Computed values

amorphous MoO₃, OH coverage 4.1 nm⁻² (native MoOx model), reaction O-H* + Hf(NMe2)4 → O-Hf(NMe2)3* + HNMe2 (Hf(NMe2)4 = tetrakis(dimethylamido)hafnium) at a full inhibitor layer of aniline (bound by aniline + OH* → C6H6N* + H2O; 2.7 per nm²), less one molecule per cell,, 1.46 nm² cell, gas at 10 Pa / transition-state theory on rev-vdW-DF2//r2SCAN+rVV10 (remark: not checked against measurements; from a constrained structure, not a true saddle; one patch of a glass that a learned potential made; the true top may be higher; with estimated vibrations) / Arrhenius activation energy at 250 °C, relative to the adsorbed state: 0.39 eV / log10 of the rate constant from the adsorbed state in s⁻¹ at 250 °C: 9.3 / log10 of the back-reaction rate constant in s⁻¹ at 250 °C: -0.4 / log10 of the reactive sticking coefficient at 250 °C: 0.0
amorphous TiO2 with 4.1 OH per nm², reaction O-[C3H9Si]* + HfCl4 → O-HfCl3* + [C3H9Si]Cl at a full inhibitor layer of (dimethylamino)trimethylsilane (bound by SiMe3(NMe2) + H* → SiC3H9* + C2H7N; 3.4 per nm²), 1.46 nm² cell, gas at 10 Pa / transition-state theory on optB88-vdW//r2SCAN+rVV10 (remark: not checked against measurements; from a constrained structure, not a true saddle; one patch of a glass that a learned potential made; the top may be a constrained point on the way into the layer; with estimated vibrations) / Arrhenius activation energy at 250 °C, relative to the adsorbed state: 0.52 eV / log10 of the rate constant from the adsorbed state in s⁻¹ at 250 °C: 7.0 / log10 of the reactive sticking coefficient at 250 °C: -4.7
amorphous Si3N4 with 4.3 NH2 and 4.3 NH per nm², carrying the product of N-H* + Mo(NMe2)4 → N-Mo(NMe2)3* + HNMe2, reaction Mo(NMe2)3* + H2 → MoH(NMe2)2* + HNMe2, 1.16 nm² cell, gas at 10 Pa / transition-state theory on r2SCAN+rVV10 (remark: not checked against measurements; its edge-sharing tetrahedra may be unusually reactive; one patch of a glass that a learned potential made; the reference surface relaxed to a lower form; the slab has a lower form) / Arrhenius activation energy at 250 °C, relative to the adsorbed state: 1.00 eV / log10 of the forward prefactor in s⁻¹ at 250 °C, with the adsorbed state as the initial state: 13.2 / log10 of the rate constant from the adsorbed state in s⁻¹ at 250 °C: 3.6 / log10 of the reactive sticking coefficient at 250 °C: -11.9
OH-terminated amorphous SiO₂ (4.1 OH nm⁻²), reaction O-H* + Hf(NMe2)4 → O-Hf(NMe2)3* + HNMe2 (Hf(NMe2)4 = tetrakis(dimethylamido)hafnium) at a full inhibitor layer of trimethoxy(propyl)silane (bound by Si(nPr)(OMe)3 + H* → SiC5H13O2* + CH4O; 2.8 per nm²), less one molecule per cell,, 1.45 nm² cell, gas at 10 Pa / transition-state theory on rev-vdW-DF2//r2SCAN+rVV10 (remark: not checked against measurements; one patch of a glass that a learned potential made; the slab has a lower form; with estimated vibrations) / Arrhenius activation energy at 250 °C, relative to the adsorbed state: 0.02 eV / log10 of the rate constant from the adsorbed state in s⁻¹ at 250 °C: 10.7 / log10 of the back-reaction rate constant in s⁻¹ at 250 °C: 5.4 / Ea,des of the gaseous product at 250 °C (Arrhenius): 0.51 eV / base-10 logarithm of the product desorption rate constant in s⁻¹ at 250 °C: 10.9 / log10 of the reactive sticking coefficient at 250 °C: -2.2
clean Ru(0001), reaction Hf(OtBu)4 → Hf(OtBu)3* + OtBu* (Hf(OtBu)4 = tetrakis(tert-butoxo)hafnium) at a full inhibitor layer of aniline (bound by aniline → C6H6N* + ½ H2; 1.9 per nm²), less one molecule per cell,, 1.57 nm² cell, gas at 10 Pa / transition-state theory on optB88-vdW//r2SCAN+rVV10 (remark: not checked against measurements; with estimated vibrations) / Arrhenius activation energy at 250 °C, relative to the adsorbed state: 0.65 eV / log10 of the rate constant from the adsorbed state in s⁻¹ at 250 °C: 6.9 / log10 of the back-reaction rate constant in s⁻¹ at 250 °C: 6.5 / log10 of the forward rate per site in s⁻¹ at 250 °C, ignoring the reverse reaction: 3.8
clean Mo(110), reaction Mo(MeCp)(CO)2(NO) → O* + C8H7MoNO2* (Mo(MeCp)(CO)2(NO) = dicarbonyl(methylcyclopentadienyl)(nitrosyl)molybdenum) at a full inhibitor layer of bis(dimethylamino)dimethylsilane (bound by SiMe2(NMe2)2 → SiC6H17N2* + ½ H2; 2.0 per nm²), 1.54 nm² cell, gas at 10 Pa / transition-state theory on rev-vdW-DF2//r2SCAN+rVV10 (remark: not checked against measurements; from a constrained structure, not a true saddle; the inhibitors move aside, over an unknown barrier; the top may be a constrained point on the way into the layer; with estimated vibrations) / Arrhenius activation energy at 250 °C, relative to the adsorbed state: 0.40 eV / log10 of the rate constant from the adsorbed state in s⁻¹ at 250 °C: 8.2 / log10 of the reactive sticking coefficient at 250 °C: -5.0
OH-terminated amorphous HfO₂ (6.7 OH nm⁻²), reaction O-H* + Hf(MeCp)2Me(OMe) → O-Hf(MeCp)2Me* + MeOH (Hf(MeCp)2Me(OMe) = methoxo(methyl)bis(methylcyclopentadienyl)hafnium) at a full inhibitor layer of (dimethylamino)trimethylsilane (bound by SiMe3(NMe2) + H* → SiC3H9* + C2H7N; 2.5 per nm²), 1.19 nm² cell, gas at 10 Pa / transition-state theory on HSE06-D3(BJ)//r2SCAN+rVV10 (remark: not checked against measurements; a surface atom is drawn up, over an unknown barrier; an unconfirmed saddle; one patch of a glass that a learned potential made; with estimated vibrations) / Arrhenius activation energy at 250 °C, relative to the adsorbed state: 2.37 eV / log10 of the rate constant from the adsorbed state in s⁻¹ at 250 °C: -12.0 / log10 of the back-reaction rate constant in s⁻¹ at 250 °C: 9.9 / log10 of the reactive sticking coefficient at 250 °C: -22.8
hydroxylated m-ZrO₂(-111) with 4.5 bridging OH/nm², reaction HfCpCl3 → Hf(C5H5)Cl2* + Cl* (HfCpCl3 = trichloro(cyclopentadienyl)hafnium), 1.33 nm² cell, gas at 10 Pa / transition-state theory on r2SCAN+rVV10 (remark: this method missed its lab check on sticking probabilities; includes a rearrangement of the surface) / Arrhenius activation energy at 250 °C, relative to the adsorbed state: 0.80 eV / log10 of the forward prefactor in s⁻¹ at 250 °C, with the adsorbed state as the initial state: 12.3 / log10 of the rate constant from the adsorbed state in s⁻¹ at 250 °C: 4.6 / log10 of the forward rate per site in s⁻¹ at 250 °C, ignoring the reverse reaction: 4.0
amorphous Al2O3 with 7.2 OH per nm², reaction O-H* + MoO2Cl2 → O-MoO2Cl* + HCl at a full inhibitor layer of acetylacetone (enol) (bound by Hacac + OH* → C5H7O2* + H2O; 3.6 per nm²), less one molecule per cell,, 1.11 nm² cell, gas at 10 Pa / transition-state theory on optB88-vdW//r2SCAN+rVV10 (remark: not checked against measurements; from a constrained structure, not a true saddle; one patch of a glass that a learned potential made; the slab has a lower form; the top may be a constrained point on the way into the layer; with estimated vibrations) / Arrhenius activation energy at 400 °C, relative to the adsorbed state: 0.30 eV / log10 of the rate constant from the adsorbed state in s⁻¹ at 400 °C: 10.1 / log10 of the back-reaction rate constant in s⁻¹ at 400 °C: 6.5 / log10 of the reactive sticking coefficient at 400 °C: -3.9
clean Cu(111), reaction Ru(EtCp)2 → C14H17Ru* + H* (by C-H scission; Ru(EtCp)2 = bis(ethylcyclopentadienyl)ruthenium) at a full inhibitor layer of diethyl sulfide (bound by Et2S → C4H9S* + ½ H2; 2.7 per nm²), less one molecule per cell,, 1.48 nm² cell, gas at 10 Pa / transition-state theory on rev-vdW-DF2//r2SCAN+rVV10 (remark: not checked against measurements; the inhibitors move aside, over an unknown barrier; with estimated vibrations) / Arrhenius activation energy at 250 °C, relative to the adsorbed state: 1.32 eV / log10 of the rate constant from the adsorbed state in s⁻¹ at 250 °C: 1.2 / log10 of the back-reaction rate constant in s⁻¹ at 250 °C: 5.2 / log10 of the reactive sticking coefficient at 250 °C: -10.0
amorphous WO₃ with an OH density of 4.1 nm⁻², as a model of native W oxide, reaction RuO4 → RuO4 (which only trades O with the surface, and is left with no bond to it), 1.46 nm² cell, gas at 10 Pa / transition-state theory on r2SCAN+rVV10 (remark: this method missed its lab check on sticking probabilities; one patch of a glass that a learned potential made; the saddle covers only part of the step; the saddle may be that of another motion) / Arrhenius activation energy at 250 °C, relative to the adsorbed state: 1.16 eV / log10 of the forward prefactor in s⁻¹ at 250 °C, with the adsorbed state as the initial state: 11.6 / log10 of the rate constant from the adsorbed state in s⁻¹ at 250 °C: 0.4 / log10 of the forward rate per site in s⁻¹ at 250 °C, ignoring the reverse reaction: -5.5
OH-terminated amorphous InGaZnO₄ (6.9 OH nm⁻²), reaction [C6H6N]* + MoO2Cl2 → Cl* + [C6H6N]MoO2Cl at a full inhibitor layer of aniline (bound by aniline + OH* → C6H6N* + H2O; 4.3 per nm²), 1.16 nm² cell, gas at 10 Pa / transition-state theory on optB88-vdW//r2SCAN+rVV10 (remark: not checked against measurements; from a constrained structure, not a true saddle; one patch of a glass that a learned potential made; the slab has a lower form; with estimated vibrations) / Arrhenius activation energy at 400 °C, relative to the adsorbed state: 0.80 eV / log10 of the rate constant from the adsorbed state in s⁻¹ at 400 °C: 6.7 / log10 of the back-reaction rate constant in s⁻¹ at 400 °C: 5.0 / log10 of the reactive sticking coefficient at 400 °C: -5.3
bare W(110), reaction Hf(NMe2)4 → C8H23HfN4* + H* (by C-H scission; Hf(NMe2)4 = tetrakis(dimethylamido)hafnium) at a full inhibitor layer of benzenethiol (bound by PhSH → C6H5* + S* + ½ H2; 2.0 per nm²), 1.48 nm² cell, gas at 10 Pa / transition-state theory on optB88-vdW//r2SCAN+rVV10 (remark: not checked against measurements; an unconfirmed saddle; with estimated vibrations) / Arrhenius activation energy at 250 °C, relative to the adsorbed state: 0.50 eV / log10 of the rate constant from the adsorbed state in s⁻¹ at 250 °C: 3.7 / log10 of the reactive sticking coefficient at 250 °C: -5.6
Cl-capped silicon (100)-(2×1) surface, one Cl on each atom of the dimers, reaction HfCl4 → HfCl4 (which only trades Cl with the surface, and is left with no bond to it), 1.18 nm² cell, gas at 10 Pa / transition-state theory on rev-vdW-DF2//r2SCAN+rVV10 (remark: this method missed its lab check on sticking probabilities) / Arrhenius activation energy at 250 °C, relative to the adsorbed state: 0.81 eV / log10 of the rate constant from the adsorbed state in s⁻¹ at 250 °C: 3.5 / log10 of the forward rate per site in s⁻¹ at 250 °C, ignoring the reverse reaction: -6.8
OH-terminated amorphous Ta₂O₅ (4.7 OH nm⁻²), reaction O-H* + Hf(MeCp)2Me(OMe) → O-Hf(MeCp)2(OMe)* + CH4 (Hf(MeCp)2Me(OMe) = methoxo(methyl)bis(methylcyclopentadienyl)hafnium), 1.27 nm² cell, gas at 10 Pa / transition-state theory on optB88-vdW//r2SCAN+rVV10 (remark: r2SCAN+rVV10 missed its lab check on sticking probabilities; one patch of a glass that a learned potential made; the adsorbed molecule has a nearly broken bond; the slab has a lower form) / Arrhenius activation energy at 250 °C, relative to the adsorbed state: 0.49 eV / log10 of the rate constant from the adsorbed state in s⁻¹ at 250 °C: 7.8
clean Co(0001), reaction Hf(NMe2)4 → C8H23HfN4* + H* (by C-H scission; Hf(NMe2)4 = tetrakis(dimethylamido)hafnium) at a full inhibitor layer of acetylacetone (enol) (bound by Hacac → C5H7O2* + ½ H2; 2.7 per nm²), less one molecule per cell,, 1.47 nm² cell, gas at 10 Pa / transition-state theory on r2SCAN+rVV10 (remark: not checked against measurements; with estimated vibrations) / Arrhenius activation energy at 250 °C, relative to the adsorbed state: 0.52 eV / log10 of the forward prefactor in s⁻¹ at 250 °C, with the adsorbed state as the initial state: 13.1 / log10 of the rate constant from the adsorbed state in s⁻¹ at 250 °C: 8.1 / log10 of the back-reaction rate constant in s⁻¹ at 250 °C: 6.2 / log10 of the reactive sticking coefficient at 250 °C: -8.3
AlN(0001) with three NH₂ and one NH₃ per four surface Al atoms, reaction N-H* + MoO2Br2 → N-MoO2Br* + HBr, 1.00 nm² cell, gas at 10 Pa / transition-state theory on rev-vdW-DF2//r2SCAN+rVV10 (remark: this method missed its lab check on sticking probabilities; includes a surface proton's move; the polar slab has an unscreened field) / Arrhenius activation energy at 250 °C, relative to the adsorbed state: 0.41 eV / log10 of the rate constant from the adsorbed state in s⁻¹ at 250 °C: 9.8